Au2FeCoF12 (space group P-1, #2)
functional: r2SCAN+rVV10
mean bond length at the Fe site for 2-fold coordination: 1.807 Å